First-principles data

BLYP gives Na2PbGeSe4 (space group Cm) a hole mass (harmonic mean over directions) of 0.794 m_e.

LDA predicts that A15 V3Ni has a density of states within about 0.4 eV of the Fermi level of 1.331 states/eV per atom.

DD-r2SCANH predicts that lanthanum orthoantimonate (space group C2/c) (on the lattice of LaBiO4) has a calculated band gap of 4.77 eV.

LDA predicts that ordered Cd0.75Zn0.25Te (space group P3m1) has a volume of 32.0 Å³/atom.

vdW-DF-cx gives Ca2Au3Si (space group Pmm2) (on the lattice of Sr2Au3Si) a density of states within about 0.2 eV of the Fermi level of 0.484 states/eV per atom.

r2SCAN gives the iron scandium fluoride FeScF6 (space group R-3) (on the lattice of FeAuF6) a net moment of 0.62 μB/atom.

r2SCAN+SOC predicts that Ta5W intermetallic (space group Cmmm) has a volume of 17.6 Å³/atom.

PBEsol gives gallium(III) selenide (space group I41md) (+2.4% biaxial strain in the (001) plane, other dimensions held) a static permittivity of 8.8.